HfRhAu [I4mm, #107] by r2SCAN meta-GGA → average interband ε₂ between 800 and 2500 nm 25
Cr3Mn [Immm, #71] by r2SCAN meta-GGA → average interband ε₂ between 800 and 2500 nm 26
HfZrB4 [Pmmm, #47] by r2SCAN meta-GGA → average interband ε₂ between 800 and 2500 nm 25
Sr4PdPt [I41/amd, #141] by r2SCAN meta-GGA → average interband ε₂ between 800 and 2500 nm 29
Sc4GaTeSe2 [P2/m] by r2SCAN meta-GGA → average interband ε₂ between 800 and 2500 nm 18
Ba2AlGe3 [Pmm2, #25] by r2SCAN meta-GGA → average interband ε₂ between 800 and 2500 nm 22
Ag5SeO6 [C2/m, #12] by r2SCAN meta-GGA → average interband ε₂ between 800 and 2500 nm 7.4
Zr3Cu4 [I4/mmm, #139] by r2SCAN meta-GGA → average interband ε₂ between 800 and 2500 nm 25
TaGe [Immm, #71] by r2SCAN meta-GGA → average interband ε₂ between 800 and 2500 nm 31
Ba2NiSi3 [P-62m] by r2SCAN meta-GGA → average interband ε₂ between 800 and 2500 nm 15
Ti5ZnSb3 [P63/mcm, #193] by r2SCAN meta-GGA → average interband ε₂ between 800 and 2500 nm 39
Ta4Mo [I4/mmm, #139] by r2SCAN meta-GGA → average interband ε₂ between 800 and 2500 nm 18
PdSbS [Pca21, #29] by r2SCAN meta-GGA → average interband ε₂ between 800 and 2500 nm 21
CrB-type calcium monosilicide [Cmcm, #63] by r2SCAN meta-GGA → average interband ε₂ between 800 and 2500 nm 7.6
BaLaAuSi3 [Fmmm, #69] by r2SCAN meta-GGA → average interband ε₂ between 800 and 2500 nm 17
CaTa2Rh3 [P4/mmm] by r2SCAN meta-GGA → average interband ε₂ between 800 and 2500 nm 37